Calculated properties

| formula | symmetry | system | method | ionisation energy [eV] |
|---|---|---|---|---|
| Au2SiS3 | #21 | (010) surface | r²SCAN+rVV10 | 5.91 |
| AgLa3O6 | #10 | (110) surface | r2SCAN | 5.61 |